HSE06 on r²SCAN geometries gives an O atom (bonded to 3 In; 3.24 Å from the defect) at an O vacancy (charge +2; the missing O was bonded to 4 In; nearest metals In at 1.8 Å, In at 2.3 Å, In at 2.5 Å, In at 2.8 Å and Ga at 3.5 Å) in a-InGaO (In:Ga = 2:1) (remark: such values missed their lab check; a learned potential made the glass; includes a lasting rearrangement of the glass) a quadrupole coupling C_Q of ¹⁷O of 5.83 MHz. r²SCAN gives Be/Sn co-substituted wurtzite GaN with cation-site fractions of 8.33% Be and 8.33% Sn (zero stress, single Ga40Be4Sn4N48 SQS, homogeneous polarization switching via the nonpolar h-BN-like phase) (remark: the same calculation in r2SCAN+rVV10 missed its lab check; real films switch at far lower fields) an intrinsic coercive field from the path's steepest slope (forward) of 34.1 MV/cm and an intrinsic coercive field from the path's steepest slope (backward) of 33.8 MV/cm. r²SCAN gives an O atom (bonded to 3 Ga at 1.88 to 2.07 Å) in a-InGaO (In:Ga = 1:5) (quenched sample no. 3, free of defects) (remark: such values missed their lab check; a learned potential made the glass) a quadrupole coupling C_Q of ¹⁷O of 5.37 MHz and a field-gradient asymmetry η of 0.06. DD-r²SCAN gives Cd on In's site in bixbyite In2O3 (Ia-3) (on the In site with 6 O neighbours at a mean 2.19 Å, net spin 1 μB at charge 0 and 0 μB at charge -1) a mass-weighted displacement ΔQ between the charge states (0/-1) of 1.55 amu^½ Å and a largest displacement of an atom between the charge states (0/-1) of 0.10 Å. rev-vdW-DF2 predicts that InSe (5 layers, AbbA BccB CaaC AbbA BccB stacking from the bottom up) (stacking sequence read from the bottom up, capital letters denote anions) (remark: not checked against measurements; sensitive to the choice of valence shells) has an interlayer binding energy (per interface) of 15.87 meV/Å². r²SCAN+rVV10 with HSE06 band edges gives Be on Al's site in Al4Sb3As (P-43m) (an ordered alloy) (remark: this method missed its lab check) a highest stable charge of 0.00 e and a lowest stable charge of -1 e. HSE gives argon at an interstitial site (Ar_{i}) in gallium phosphide (GaP) (at the energy minimum of the migration path) (remark: not checked against measurements) an isotropic principal value of the elastic dipole (positive if it expands the crystal) (charge 0) of 14.7 eV. LAK on r²SCAN geometries predicts that an O atom (bonded to 3 Ga; 3.03 Å from the defect) at an O vacancy (charge 0; the missing O was bonded to 3 Ga; nearest metals Ga at 1.5 Å, Ga at 1.6 Å, Ga at 2.2 Å, Ga at 3.1 Å and Zn at 3.5 Å) in a-GaZnO (Ga:Zn = 5:1) (remark: such values missed their lab check; a learned potential made the glass) has a quadrupole coupling C_Q of ¹⁷O of 4.60 MHz. optB88-vdW//rev-vdW-DF2 gives H2 on the Si-terminated IrSi(011) surface (axes b < a < c) with a precoverage of 8.9 Cl per nm² (slab area 1.57 × 10⁻¹⁴ cm² per cell) (remark: the same calculation in rev-vdW-DF2 missed its lab check on clean surfaces) an adsorption energy (negative if bound) of 0.00 eV. rev-vdW-DF2 predicts that the reaction CH3OH* → CH2OH* + H* on Ir(111) precovered with 7.8 CO per nm² (1.03 nm² cell) (remark: not checked against measurements; the layer rearranges into a higher form than its reference, and a lower one may exist) has a reaction energy (each species adsorbed separately) of 0.01 eV. rev-vdW-DF2//r²SCAN+rVV10 predicts that the reaction Hf(Me2amd)3* + F* → Hf vacancy + HfF(Me2amd)3(g) (Me2amd = N,N'-dimethylacetamidinate) at a top Hf atom (originally bonded to 6 F) on (-111) HfF4 surface (periodic surface cell, 1.78 nm² in area) (remark: not checked against measurements; a state may be metastable) has a desorption energy of the etch product of 2.80 eV. PBEsol on HSE06 geometries gives Y on Hf's site next to Zr on Hf's site in monoclinic HfO2 (P21/c) (charge +1, spin 1, about C1 symmetry, nucleus: O with 2 Hf at 2.15 to 2.17 Å and 1 Y at 2.37 Å, with the most spin) an isotropic ¹⁷O hyperfine coupling a of -9.81 MHz, an axial ¹⁷O hyperfine coupling b (A∥ = a + 2b) of -38.5 MHz, a quadrupole coupling eQVzz/h of ¹⁷O of -8.57 MHz and a net spin on the atom (in its Voronoi cell) of 0.522 electrons.